Calculated properties

We ran a collision-limit estimate on ωB97M(2)//PBE0-D3(BJ) on the gas-phase reaction WH5 → WH4 + H (remark: not checked against measurements) and found that its log₁₀ of the upper-bound high-pressure-limit rate coefficient in s⁻¹ at 200 °C is -10.4, its log₁₀ of the upper-bound high-pressure-limit rate coefficient in s⁻¹ at 300 °C is -5.8 and its log₁₀ of the upper-bound high-pressure-limit rate coefficient in s⁻¹ at 400 °C is -2.6.